Relaxed structures from a DFT study of Al on C's site at the intrinsic stacking fault on (111) in C (Fd-3m)

They can include metastable forms, forms that only their symmetry keeps from distorting, and reference structures, such as a clean host or a free molecule. Many lattices were held, and may come from another functional. Learned potentials proposed many of the starting structures, and made any amorphous part.

A periodic cell with the fault and a point defect at one site (1 Al and 263 C atoms), relaxed in r2SCAN:
264
Lattice="7.5537 -4.3611 0 0 8.7223 0 0 0 22.6721" pbc="T T T"
C 3.778 -2.181 1.511
C 6.296 -2.181 1.511
C 0.001 0 1.511
C 2.519 0 1.511
C 5.037 0 1.511
C 1.26 2.18 1.511
C 3.778 2.18 1.511
C 6.296 2.18 1.511
C 0.001 4.361 1.511
C 2.519 4.361 1.511
C 5.037 4.361 1.511
C 1.26 6.541 1.511
C 5.037 -2.908 2.024
C 1.26 -0.727 2.024
C 3.778 -0.727 2.023
C 6.296 -0.727 2.024
C 0.001 1.453 2.024
C 2.519 1.453 2.024
C 5.037 1.454 2.024
C 1.26 3.634 2.023
C 3.778 3.634 2.024
C 6.296 3.634 2.023
C 0.001 5.814 2.024
C 2.519 5.814 2.024
C 5.036 -2.907 3.563
C 1.26 -0.727 3.563
C 3.778 -0.727 3.561
C 6.295 -0.727 3.563
C 0.001 1.454 3.563
C 2.519 1.454 3.563
C 5.038 1.454 3.563
C 1.26 3.634 3.561
C 3.779 3.634 3.563
C 6.296 3.634 3.562
C 0.001 5.814 3.563
C 2.519 5.814 3.563
C 6.295 -3.634 4.075
C 2.519 -1.455 4.075
C 5.035 -1.453 4.075
C 1.26 0.727 4.077
C 3.779 0.727 4.075
C 6.296 0.727 4.077
C 0.001 2.908 4.075
C 2.52 2.908 4.075
C 5.039 2.908 4.075
C 1.26 5.086 4.075
C 3.778 5.088 4.077
C 0.001 7.268 4.075
C 6.294 -3.634 5.614
C 5.034 -1.452 5.613
C 1.26 0.727 5.616
C 3.78 0.728 5.614
C 6.296 0.727 5.618
C 0 2.908 5.614
C 2.521 2.908 5.614
C 5.04 2.909 5.613
C 1.26 5.084 5.613
C 3.778 5.088 5.618
C 0.001 7.267 5.614
C 2.519 7.267 5.614
C 3.777 -2.18 6.13
C 6.289 -2.177 6.122
C 2.521 -0.001 6.126
C 5.036 0.001 6.13
C 1.26 2.183 6.126
C 3.784 2.184 6.122
C 6.297 2.181 6.13
C 0.001 4.36 6.13
C 2.519 4.36 6.13
C 5.038 4.362 6.13
C 7.553 4.36 6.126
C 1.26 6.534 6.122
C 3.776 -2.181 7.673
C 6.287 -2.175 7.655
C 2.523 -0.002 7.662
C 5.036 0.001 7.673
C 1.26 2.185 7.662
C 3.787 2.186 7.655
C 6.297 2.18 7.673
C 0 4.36 7.673
C 2.52 4.36 7.673
C 5.037 4.362 7.673
C 7.551 4.359 7.662
C 1.26 6.531 7.655
C 5.035 -2.905 8.185
C 7.534 -2.896 8.157
C 3.777 -0.726 8.189
C 6.293 -0.726 8.185
C 2.539 1.465 8.157
C 5.039 1.456 8.185
C 1.26 3.633 8.189
C 3.781 3.635 8.185
C 6.297 3.635 8.189
C 0.002 5.812 8.185
C 2.518 5.812 8.185
C 1.26 7.972 8.157
C 5.035 -2.906 9.729
C 7.545 -2.902 9.679
C 3.776 -0.726 9.736
C 6.293 -0.727 9.729
C 2.528 1.459 9.68
C 5.038 1.456 9.729
C 1.26 3.632 9.736
C 3.78 3.634 9.729
C 6.297 3.635 9.736
C 0.002 5.812 9.729
C 2.518 5.812 9.729
C 1.26 7.985 9.68
C 1.26 0.727 10.04
C 6.294 -3.628 10.248
C 7.548 -1.456 10.248
C 3.779 0.733 10.248
C 6.296 0.727 10.249
C 2.525 2.905 10.248
C 3.778 5.088 10.249
C 0.006 7.264 10.248
C 2.514 7.264 10.248
C 5.033 -1.452 10.253
C 5.04 2.909 10.253
C 1.26 5.083 10.253
C 5.028 -1.449 11.82
C 7.521 -1.43 11.829
Al 1.26 0.727 11.823
C 3.816 0.744 11.829
C 6.296 0.727 11.816
C 2.553 2.931 11.829
C 5.046 2.912 11.82
C 7.551 2.866 11.829
C 1.26 5.077 11.82
C 3.778 5.088 11.816
C 6.258 5.105 11.829
C 2.523 7.227 11.829
C 6.276 -0.699 12.344
C 7.54 1.423 12.344
C 5.071 1.456 12.344
C 3.797 3.662 12.344
C 2.533 5.784 12.344
C 5.003 5.817 12.344
C 7.355 -2.792 12.438
C 3.777 -0.727 12.351
C 2.719 1.569 12.438
C 1.26 3.633 12.351
C 6.296 3.634 12.351
C 1.26 7.765 12.438
C 7.513 -2.884 13.934
C 3.776 -0.726 13.916
C 6.289 -0.718 13.913
C 7.55 1.443 13.913
C 2.561 1.477 13.934
C 5.048 1.455 13.913
C 1.26 3.631 13.916
C 3.784 3.643 13.913
C 6.298 3.635 13.916
C 2.523 5.805 13.913
C 5.026 5.816 13.913
C 1.26 7.947 13.933
C 5.034 -1.452 14.433
C 7.548 -1.443 14.45
C 1.26 0.727 14.431
C 3.791 0.727 14.45
C 6.296 0.727 14.438
C 2.526 2.919 14.45
C 5.039 2.909 14.433
C 7.548 2.896 14.45
C 1.26 5.084 14.433
C 3.778 5.088 14.438
C 6.282 5.088 14.449
C 2.525 7.257 14.45
C 5.037 -1.454 15.975
C 7.553 -1.448 15.98
C 1.26 0.727 15.968
C 3.784 0.725 15.98
C 6.296 0.727 15.978
C 2.52 2.914 15.981
C 5.036 2.907 15.975
C 7.55 2.902 15.98
C 1.26 5.088 15.975
C 3.778 5.088 15.978
C 6.289 5.086 15.98
C 2.523 7.264 15.98
C 3.78 -2.182 16.494
C 6.294 -2.18 16.491
C 2.521 -0.002 16.488
C 5.039 -0.002 16.494
C 1.26 2.182 16.488
C 3.779 2.181 16.491
C 6.293 2.179 16.494
C 0.001 4.363 16.493
C 2.519 4.363 16.494
C 5.034 4.359 16.493
C 7.553 4.36 16.488
C 1.26 6.54 16.491
C 3.779 -2.182 18.031
C 6.295 -2.181 18.029
C 0.001 0 18.027
C 2.519 0 18.027
C 5.038 -0.001 18.031
C 1.26 2.18 18.027
C 3.778 2.18 18.029
C 6.294 2.18 18.031
C 0.001 4.362 18.031
C 2.519 4.362 18.031
C 5.036 4.36 18.031
C 1.26 6.541 18.029
C 5.037 -2.908 18.544
C 1.26 -0.727 18.541
C 3.778 -0.727 18.542
C 6.296 -0.727 18.544
C 0.001 1.453 18.541
C 2.519 1.453 18.541
C 5.036 1.453 18.544
C 1.26 3.634 18.542
C 3.777 3.634 18.543
C 6.295 3.634 18.542
C 0.001 5.815 18.544
C 2.519 5.815 18.544
C 5.037 -2.908 20.081
C 1.26 -0.727 20.08
C 3.778 -0.727 20.081
C 6.296 -0.727 20.081
C 0.001 1.453 20.08
C 2.519 1.453 20.08
C 5.037 1.453 20.082
C 1.26 3.634 20.081
C 3.778 3.634 20.081
C 6.296 3.634 20.081
C 0.001 5.815 20.081
C 2.519 5.815 20.082
C 6.296 -3.635 20.593
C 2.519 -1.454 20.593
C 5.037 -1.454 20.593
C 1.26 0.726 20.593
C 3.778 0.726 20.593
C 6.296 0.726 20.594
C 0.002 2.907 20.593
C 2.519 2.907 20.593
C 5.037 2.907 20.593
C 1.26 5.088 20.594
C 3.778 5.088 20.594
C 0.001 7.268 20.593
C 6.296 -3.635 22.132
C 2.519 -1.454 22.132
C 5.037 -1.454 22.132
C 1.26 0.726 22.131
C 3.778 0.726 22.132
C 6.296 0.726 22.132
C 0.001 2.907 22.132
C 2.519 2.907 22.132
C 5.037 2.907 22.132
C 1.26 5.088 22.132
C 3.778 5.088 22.132
C 0.001 7.268 22.132
C 3.778 -2.181 22.644
C 6.296 -2.181 22.645
C 0.001 0 22.644
C 2.519 0 22.644
C 5.037 0 22.644
C 1.26 2.18 22.644
C 3.778 2.18 22.644
C 6.296 2.18 22.644
C 0.001 4.361 22.644
C 2.519 4.361 22.644
C 5.037 4.361 22.644
C 1.26 6.541 22.644

A periodic cell with the fault and a point defect at one site (1 Al and 263 C atoms), relaxed in r2SCAN:
264
Lattice="7.5537 -4.3611 0 0 8.7223 0 0 0 22.6721" pbc="T T T"
C 3.777 -2.18 1.508
C 6.295 -2.18 1.509
C 0 0.001 1.508
C 2.517 0 1.508
C 5.036 0 1.508
C 1.259 2.18 1.509
C 3.777 2.181 1.509
C 6.295 2.181 1.508
C 0 4.361 1.508
C 2.518 4.361 1.508
C 5.036 4.362 1.508
C 1.259 6.542 1.509
C 5.036 -2.907 2.021
C 1.259 -0.726 2.022
C 3.776 -0.726 2.02
C 6.295 -0.726 2.021
C 0 1.454 2.022
C 2.517 1.454 2.022
C 5.036 1.454 2.021
C 1.259 3.634 2.02
C 3.777 3.635 2.021
C 6.295 3.635 2.02
C 0 5.815 2.021
C 2.518 5.815 2.021
C 5.035 -2.907 3.56
C 1.259 -0.726 3.561
C 3.776 -0.726 3.557
C 6.294 -0.726 3.56
C 0 1.454 3.561
C 2.518 1.454 3.561
C 5.037 1.454 3.56
C 1.259 3.633 3.557
C 3.778 3.635 3.56
C 6.296 3.635 3.557
C 0 5.814 3.56
C 2.518 5.814 3.56
C 6.295 -3.634 4.072
C 2.518 -1.454 4.072
C 5.032 -1.451 4.07
C 1.259 0.727 4.076
C 3.777 0.727 4.072
C 6.295 0.727 4.073
C 0 2.908 4.072
C 2.518 2.908 4.072
C 5.039 2.91 4.07
C 1.259 5.084 4.07
C 3.777 5.088 4.073
C 0 7.269 4.072
C 6.293 -3.632 5.611
C 7.552 -1.453 5.611
C 5.03 -1.45 5.605
C 1.259 0.727 5.618
C 3.779 0.729 5.61
C 6.295 0.727 5.613
C 2.521 2.908 5.61
C 5.042 2.911 5.605
C 1.259 5.081 5.605
C 3.777 5.088 5.613
C 0.001 7.266 5.61
C 2.518 7.267 5.61
C 3.775 -2.18 6.126
C 6.283 -2.174 6.113
C 2.52 0 6.13
C 5.034 0.002 6.126
C 1.259 2.182 6.129
C 3.789 2.188 6.113
C 6.297 2.181 6.126
C 0 4.359 6.126
C 2.519 4.359 6.126
C 5.038 4.363 6.126
C 7.553 4.361 6.13
C 1.259 6.528 6.113
C 6.274 -2.169 7.637
C 3.798 2.193 7.637
C 1.259 6.518 7.637
C 2.524 -0.003 7.669
C 5.035 0.004 7.668
C 7.551 -0.003 7.668
C 1.26 2.188 7.669
C 6.299 2.18 7.668
C 2.521 4.358 7.668
C 5.037 4.365 7.668
C 7.548 4.358 7.669
C 3.774 6.541 7.668
C 7.519 -2.887 8.162
C 3.778 -0.727 8.188
C 6.288 -0.722 8.182
C 2.554 1.474 8.162
C 5.044 1.457 8.182
C 1.259 3.635 8.188
C 3.784 3.639 8.182
C 6.295 3.634 8.188
C -0.001 5.806 8.182
C 2.519 5.806 8.182
C 5.028 5.818 8.182
C 1.26 7.954 8.162
C 7.365 -2.798 9.647
C 2.708 1.563 9.648
C 1.26 7.776 9.648
C 3.776 -0.726 9.73
C 6.276 -0.703 9.732
C 7.543 1.424 9.732
C 5.067 1.459 9.732
C 1.26 3.633 9.73
C 6.297 3.635 9.73
C 3.798 3.658 9.732
C 2.53 5.785 9.732
C 5.006 5.82 9.732
C 7.521 -1.431 10.248
C 3.814 0.744 10.248
C 2.552 2.93 10.248
C 7.551 2.867 10.248
C 6.259 5.105 10.248
C 2.522 7.228 10.248
C 5.028 -1.449 10.256
Al 1.26 0.727 10.266
C 6.295 0.727 10.254
C 5.045 2.912 10.256
C 1.26 5.078 10.256
C 3.778 5.088 10.254
C 6.295 -3.629 11.83
C 5.034 -1.452 11.824
C 7.549 -1.456 11.83
C 3.779 0.732 11.83
C 6.296 0.727 11.824
C 2.525 2.905 11.83
C 5.04 2.909 11.824
C 1.26 5.085 11.824
C 3.778 5.088 11.824
C 0.006 7.264 11.83
C 2.514 7.264 11.83
C 1.26 0.726 12.034
C 3.777 -0.727 12.346
C 1.26 3.633 12.346
C 6.297 3.634 12.346
C 5.035 -2.907 12.35
C 7.548 -2.904 12.402
C 6.295 -0.726 12.35
C 2.526 1.457 12.402
C 5.039 1.454 12.35
C 3.779 3.635 12.35
C 0.001 5.813 12.35
C 2.519 5.813 12.35
C 1.26 7.987 12.402
C 5.034 -2.906 13.917
C 3.776 -0.726 13.917
C 6.293 -0.725 13.917
C 5.04 1.455 13.917
C 1.26 3.631 13.917
C 3.781 3.636 13.917
C 6.299 3.636 13.917
C 0.001 5.811 13.917
C 2.52 5.811 13.917
C 7.537 -2.897 13.951
C 2.538 1.464 13.95
C 1.26 7.974 13.95
C 5.035 -1.453 14.434
C 7.551 -1.449 14.447
C 3.784 0.728 14.447
C 6.296 0.727 14.435
C 2.523 2.912 14.447
C 5.04 2.908 14.434
C 1.26 5.085 14.434
C 3.778 5.088 14.435
C 6.29 5.089 14.447
C -0.001 7.262 14.447
C 2.521 7.262 14.447
C 1.26 0.726 14.458
C 2.523 -1.457 15.981
C 5.037 -1.454 15.976
C 1.26 0.727 15.985
C 3.783 0.725 15.981
C 6.296 0.727 15.976
C 0 2.912 15.981
C 2.52 2.912 15.981
C 5.037 2.907 15.976
C 7.551 2.904 15.981
C 1.26 5.087 15.976
C 3.778 5.088 15.976
C 6.291 5.086 15.981
C 3.78 -2.182 16.492
C 6.295 -2.18 16.491
C 2.521 -0.001 16.494
C 5.039 -0.001 16.492
C 1.26 2.183 16.494
C 3.779 2.181 16.491
C 6.294 2.179 16.492
C 0.001 4.363 16.492
C 2.519 4.363 16.492
C 5.035 4.36 16.492
C 7.553 4.36 16.493
C 1.26 6.54 16.491
C 3.779 -2.181 18.03
C 6.295 -2.18 18.029
C 2.52 -0.001 18.03
C 5.038 -0.001 18.03
C 1.26 2.181 18.03
C 3.778 2.181 18.029
C 6.295 2.18 18.03
C 0.001 4.362 18.03
C 2.519 4.362 18.03
C 5.035 4.36 18.03
C 1.26 6.541 18.029
C 0 8.721 18.03
C 5.037 -2.908 18.543
C 1.26 -0.727 18.542
C 3.779 -0.728 18.543
C 6.296 -0.727 18.543
C 0.001 1.454 18.542
C 2.519 1.454 18.542
C 5.037 1.453 18.543
C 1.26 3.635 18.543
C 3.777 3.634 18.543
C 6.295 3.634 18.543
C 0.001 5.815 18.543
C 2.519 5.815 18.543
C 5.037 -2.908 20.08
C 1.26 -0.727 20.08
C 3.778 -0.727 20.081
C 6.296 -0.727 20.08
C 0.001 1.454 20.08
C 2.519 1.454 20.08
C 5.036 1.454 20.08
C 1.26 3.635 20.081
C 3.777 3.634 20.08
C 6.295 3.634 20.08
C 0.001 5.815 20.08
C 2.519 5.815 20.08
C 6.295 -3.634 20.592
C 2.519 -1.454 20.593
C 5.037 -1.454 20.593
C 1.26 0.727 20.592
C 3.778 0.727 20.593
C 6.295 0.727 20.592
C 0.001 2.907 20.592
C 2.518 2.908 20.593
C 5.036 2.907 20.593
C 1.259 5.088 20.593
C 3.777 5.088 20.592
C 0.001 7.269 20.592
C 6.295 -3.634 22.13
C 2.518 -1.453 22.13
C 5.036 -1.453 22.131
C 1.259 0.727 22.13
C 3.777 0.727 22.13
C 6.295 0.727 22.13
C 0 2.908 22.13
C 2.518 2.908 22.13
C 5.036 2.908 22.13
C 1.259 5.088 22.13
C 3.777 5.088 22.13
C 0 7.269 22.13
C 3.777 -2.18 22.643
C 6.295 -2.18 22.643
C 0 0 22.642
C 2.518 0 22.642
C 5.036 0 22.643
C 1.259 2.181 22.643
C 3.777 2.181 22.643
C 6.295 2.181 22.643
C 0 4.361 22.643
C 2.518 4.361 22.643
C 5.036 4.361 22.643
C 1.259 6.542 22.643

A periodic cell with the fault and a point defect at one site (1 Al and 263 C atoms), relaxed in r2SCAN:
264
Lattice="7.5537 -4.3611 0 0 8.7223 0 0 0 22.6721" pbc="T T T"
C 3.777 -2.181 1.506
C 6.295 -2.18 1.506
C 0.001 0 1.505
C 2.518 0 1.507
C 5.036 0 1.505
C 1.259 2.181 1.507
C 3.777 2.181 1.507
C 6.296 2.181 1.506
C 0 4.361 1.506
C 2.518 4.361 1.505
C 5.037 4.361 1.506
C 1.259 6.541 1.506
C 5.036 -2.907 2.02
C 1.259 -0.728 2.019
C 3.778 -0.728 2.019
C 6.293 -0.726 2.018
C 0 1.454 2.019
C 2.518 1.454 2.02
C 5.037 1.454 2.019
C 1.259 3.635 2.019
C 3.778 3.635 2.019
C 6.297 3.635 2.018
C 0 5.815 2.02
C 2.518 5.813 2.018
C 5.036 -2.908 3.561
C 7.553 -2.907 3.557
C 3.778 -0.729 3.557
C 6.293 -0.725 3.556
C 2.518 1.454 3.56
C 5.038 1.454 3.557
C 1.258 3.635 3.557
C 3.779 3.635 3.557
C 6.298 3.636 3.556
C 0 5.815 3.561
C 2.518 5.812 3.556
C 1.259 7.993 3.557
C 6.296 -3.634 4.073
C 5.036 -1.454 4.073
C 7.548 -1.45 4.065
C 1.257 0.725 4.07
C 3.78 0.725 4.07
C 6.295 0.727 4.073
C 2.518 2.91 4.07
C 5.043 2.911 4.066
C 1.259 5.088 4.073
C 3.778 5.088 4.073
C 0.001 7.268 4.073
C 2.519 7.261 4.066
C 6.295 -3.634 5.616
C 5.036 -1.454 5.616
C 7.545 -1.449 5.599
C 1.255 0.724 5.607
C 3.782 0.724 5.607
C 6.296 0.728 5.616
C 2.518 2.912 5.607
C 5.045 2.912 5.599
C 1.258 5.088 5.616
C 3.778 5.088 5.616
C 0.001 7.268 5.616
C 2.518 7.258 5.599
C 6.294 -2.18 6.128
C 2.519 -0.024 6.102
C 5.038 -0.001 6.13
C 1.239 2.192 6.102
C 3.798 2.193 6.102
C 6.296 2.181 6.128
C -0.001 4.362 6.128
C 2.518 4.363 6.13
C 5.038 4.362 6.128
C 7.552 4.36 6.13
C 1.259 6.54 6.128
C 3.777 6.54 6.128
C 2.518 -0.009 7.627
C 1.251 2.185 7.627
C 3.785 2.185 7.626
C 3.778 -2.179 7.675
C 6.296 -2.182 7.675
C 5.039 -0.002 7.676
C 6.294 2.179 7.675
C 0.002 4.361 7.675
C 2.518 4.365 7.676
C 5.034 4.361 7.675
C 7.551 4.359 7.676
C 1.259 6.544 7.675
C 2.518 1.454 7.978
C 5.036 -2.907 8.19
C 7.552 -2.912 8.189
C 3.782 -0.726 8.189
C 6.3 -0.73 8.193
C 5.038 1.449 8.189
C 1.262 3.638 8.189
C 3.774 3.638 8.189
C 6.29 3.631 8.193
C 0.001 5.815 8.19
C 2.518 5.821 8.194
C 1.255 7.996 8.189
C 5.036 -2.907 9.735
C 7.516 -2.921 9.748
C 3.808 -0.753 9.748
C 6.304 -0.732 9.739
C 5.074 1.44 9.748
C 6.287 3.629 9.739
C 1.253 3.674 9.748
C 3.784 3.674 9.748
C 0 5.815 9.735
C 2.518 5.825 9.739
C 1.228 7.97 9.748
Al 2.518 1.454 9.753
C 2.518 -1.453 10.268
C 5.055 -1.482 10.259
C 6.329 0.725 10.259
C 0.001 2.907 10.268
C 5.036 2.907 10.268
C 7.536 2.879 10.259
C 1.244 5.118 10.259
C 3.792 5.118 10.259
C 6.262 5.086 10.259
C 1.059 0.612 10.355
C 3.977 0.611 10.355
C 2.518 3.138 10.355
C 2.518 -1.452 11.832
C 5.042 -1.463 11.828
C 1.217 0.702 11.849
C 3.819 0.702 11.849
C 6.306 0.726 11.828
C 0.002 2.906 11.832
C 5.034 2.906 11.832
C 7.548 2.898 11.828
C 2.518 2.956 11.849
C 1.254 5.098 11.828
C 3.782 5.098 11.828
C 6.284 5.087 11.828
C 5.036 -2.908 12.357
C 7.54 -2.907 12.37
C 3.784 -0.739 12.37
C 6.298 -0.728 12.352
C 2.518 1.454 12.353
C 5.05 1.454 12.37
C 1.252 3.646 12.37
C 3.784 3.646 12.37
C 6.292 3.633 12.352
C 0 5.815 12.357
C 2.518 5.818 12.352
C 1.252 7.983 12.37
C 5.036 -2.907 13.918
C 7.548 -2.905 13.922
C 3.778 -0.733 13.922
C 6.294 -0.726 13.916
C 2.518 1.454 13.911
C 5.042 1.456 13.922
C 1.254 3.638 13.922
C 3.782 3.638 13.922
C 6.296 3.635 13.916
C 0 5.815 13.919
C 2.518 5.814 13.916
C 1.259 7.989 13.922
C 5.037 -1.455 14.438
C 7.552 -1.452 14.439
C 1.258 0.726 14.435
C 3.779 0.726 14.435
C 6.297 0.727 14.438
C 2.518 2.909 14.435
C 5.039 2.909 14.44
C 7.553 2.906 14.438
C 1.259 5.09 14.438
C 3.778 5.09 14.438
C 6.293 5.088 14.438
C 2.518 7.266 14.439
C 5.037 -1.454 15.974
C 7.553 -1.453 15.975
C 1.259 0.727 15.972
C 3.777 0.727 15.972
C 6.296 0.726 15.974
C 2.518 2.907 15.972
C 5.037 2.908 15.975
C 1.259 5.089 15.974
C 3.777 5.089 15.974
C 6.294 5.087 15.974
C -0.001 7.268 15.975
C 2.518 7.267 15.975
C 3.777 -2.181 16.488
C 6.295 -2.181 16.488
C 0 0 16.487
C 2.518 0 16.486
C 5.036 0 16.487
C 1.259 2.18 16.486
C 3.777 2.18 16.486
C 6.295 2.18 16.488
C 0 4.361 16.488
C 2.518 4.361 16.487
C 5.036 4.361 16.488
C 1.259 6.542 16.488
C 3.777 -2.181 18.026
C 6.295 -2.181 18.026
C 0 0 18.025
C 2.518 0 18.025
C 5.036 0 18.025
C 1.259 2.18 18.024
C 3.777 2.18 18.025
C 6.295 2.18 18.026
C 0 4.361 18.026
C 2.518 4.361 18.025
C 5.036 4.361 18.026
C 1.259 6.542 18.026
C 5.036 -2.908 18.538
C 1.259 -0.727 18.538
C 3.777 -0.727 18.538
C 6.295 -0.727 18.538
C 0 1.454 18.538
C 2.518 1.453 18.537
C 5.036 1.454 18.538
C 1.259 3.634 18.538
C 3.777 3.634 18.538
C 6.295 3.634 18.538
C 0 5.815 18.538
C 2.518 5.815 18.538
C 5.036 -2.908 20.076
C 1.26 -0.727 20.076
C 3.777 -0.727 20.076
C 6.295 -0.727 20.076
C 0.001 1.454 20.076
C 2.518 1.454 20.076
C 5.036 1.454 20.077
C 1.259 3.634 20.076
C 3.777 3.634 20.076
C 6.295 3.634 20.076
C 0 5.815 20.076
C 2.518 5.815 20.076
C 6.295 -3.634 20.589
C 2.518 -1.454 20.589
C 5.036 -1.454 20.589
C 1.259 0.727 20.589
C 3.777 0.727 20.589
C 6.295 0.727 20.589
C 0 2.907 20.589
C 2.518 2.907 20.589
C 5.036 2.907 20.589
C 1.259 5.088 20.589
C 3.777 5.088 20.589
C 0.001 7.269 20.589
C 6.295 -3.634 22.127
C 2.518 -1.454 22.128
C 5.036 -1.454 22.127
C 1.26 0.727 22.127
C 3.777 0.727 22.127
C 6.295 0.727 22.127
C 0 2.907 22.128
C 2.518 2.907 22.127
C 5.036 2.907 22.128
C 1.259 5.088 22.127
C 3.777 5.088 22.127
C 0.001 7.268 22.127
C 3.777 -2.181 22.64
C 6.295 -2.181 22.64
C 0.001 0 22.639
C 2.518 0 22.64
C 5.036 0 22.639
C 1.259 2.181 22.64
C 3.777 2.181 22.64
C 6.296 2.181 22.64
C 0 4.361 22.64
C 2.518 4.361 22.639
C 5.037 4.361 22.64
C 1.259 6.541 22.64
